Calculated properties

## XeF2 on the Si(100)-(2×1):F surface, one F on every dimer atom, 0.85 intact molecules per nm²
r2SCAN+rVV10 results
remark: at best metastable, as a reacted form is lower in r2SCAN+rVV10
deformation energy of the surface: 0.01 eV
deformation energy of the adsorbate: 0.04 eV
interaction energy of the deformed adsorbate and surface: -0.71 eV
nonlocal dispersion term of the adsorption energy: -0.22 eV
zero-point energy change on adsorption: 0.01 eV
highest harmonic wavenumber of the adsorbate: 549 cm-1

## MoO2Cl2 on the AlN(0001) surface with 3/4 ML NH2 and 1/4 ML NH3 on the top Al atoms, 1.00 intact molecules per nm²
r2SCAN+rVV10 results
remark: the slab has an unscreened polarization field
deformation energy of the surface: 0.69 eV
deformation energy of the adsorbate: 0.94 eV
interaction energy of the deformed adsorbate and surface: -2.26 eV
nonlocal dispersion term of the adsorption energy: -0.37 eV
zero-point energy change on adsorption: 0.02 eV
highest harmonic wavenumber of the adsorbate: 998 cm-1

## Si(nPr)Cl3 adsorbed on hydroxylated monoclinic HfO2(-111), with 2.3 terminal OH and 2.3 bridging OH per nm², coverage 0.76 per nm², intact
r2SCAN+rVV10 results
remark: at best metastable, as a reacted form is lower in r2SCAN+rVV10
deformation energy of the surface: 1.36 eV
deformation energy of the adsorbate: 2.88 eV
interaction energy of the deformed adsorbate and surface: -5.66 eV
nonlocal dispersion term of the adsorption energy: -0.55 eV

## RuCp2 adsorbed on bare monoclinic ZrO2(-111), coverage 0.75 per nm², intact
r2SCAN+rVV10 results
deformation energy of the surface: 0.12 eV
deformation energy of the adsorbate: 0.02 eV
interaction energy of the deformed adsorbate and surface: -1.06 eV
nonlocal dispersion term of the adsorption energy: -0.51 eV

## clean MgO(100) with adsorbed AlCl3, 0.71 intact molecules per nm²
r2SCAN+rVV10 results
deformation energy of the surface: 0.89 eV
deformation energy of the adsorbate: 0.78 eV
interaction energy of the deformed adsorbate and surface: -4.57 eV
nonlocal dispersion term of the adsorption energy: -0.33 eV
zero-point energy change on adsorption: 0.04 eV
highest harmonic wavenumber of the adsorbate: 689 cm-1

## Ru(EtCp)2 adsorbed on amorphous Si3N4 with 4.3 NH2 and 4.3 NH per nm², 0.86 intact molecules per nm²
r2SCAN+rVV10 results
remark: one small patch, and a learned potential made the glass; the surface is metastable, as it has a lower form
deformation energy of the surface: 0.07 eV
deformation energy of the adsorbate: 0.04 eV
interaction energy of the deformed adsorbate and surface: -1.00 eV
nonlocal dispersion term of the adsorption energy: -0.65 eV

## Me3SiCl/W(110) (clean surface), 0.88 intact molecules per nm²
r2SCAN+rVV10 results
remark: at best metastable, as a reacted form is lower in r2SCAN+rVV10
deformation energy of the surface: 0.07 eV
deformation energy of the adsorbate: 0.08 eV
interaction energy of the deformed adsorbate and surface: -0.94 eV
nonlocal dispersion term of the adsorption energy: -0.46 eV

## O3 adsorbed on TiN(111) terminated by a NH monolayer that continues the N sublattice, 1.08 intact molecules per nm²
r2SCAN+rVV10 results
remark: an idealized termination; at best metastable, as a reacted form is lower in r2SCAN+rVV10; a bond of the surface opens
deformation energy of the surface: 3.58 eV
deformation energy of the adsorbate: 1.56 eV
interaction energy of the deformed adsorbate and surface: -8.35 eV
nonlocal dispersion term of the adsorption energy: -0.06 eV
zero-point energy change on adsorption: 0.03 eV
highest harmonic wavenumber of the adsorbate: 921 cm-1

## clean RuAl(110) with adsorbed N2, 1.00 intact molecules per nm²
r2SCAN+rVV10 results
deformation energy of the surface: 0.09 eV
deformation energy of the adsorbate: 0.03 eV
interaction energy of the deformed adsorbate and surface: -1.11 eV
nonlocal dispersion term of the adsorption energy: -0.13 eV
zero-point energy change on adsorption: 0.06 eV
highest harmonic wavenumber of the adsorbate: 2205 cm-1

## SrCp2 adsorbed on hydroxylated α-Al2O3(0001), with 15.3 bridging OH per nm², 0.73 intact molecules per nm²
r2SCAN+rVV10 results
deformation energy of the surface: 0.31 eV
deformation energy of the adsorbate: 0.32 eV
interaction energy of the deformed adsorbate and surface: -2.45 eV
nonlocal dispersion term of the adsorption energy: -0.58 eV

## HfI4 adsorbed on dehydrated a-SiO2 with strained, exposed Si sites and a free OH density of 1.4 nm⁻², 0.69 intact molecules per nm²
r2SCAN+rVV10 results
remark: one small patch, and a learned potential made the glass; the surface is metastable, as it has a lower form; at best metastable, as a reacted form is lower in r2SCAN+rVV10
deformation energy of the surface: 0.19 eV
deformation energy of the adsorbate: 0.54 eV
interaction energy of the deformed adsorbate and surface: -1.89 eV
nonlocal dispersion term of the adsorption energy: -0.58 eV
zero-point energy change on adsorption: 0.01 eV
highest harmonic wavenumber of the adsorbate: 208 cm-1

## imidazole adsorbed on diamond(100)-(2×1), with one H on each dimer atom, coverage 0.99 per nm², intact
r2SCAN+rVV10 results
deformation energy of the surface: 0.00 eV
deformation energy of the adsorbate: 0.00 eV
interaction energy of the deformed adsorbate and surface: -0.37 eV
nonlocal dispersion term of the adsorption energy: -0.26 eV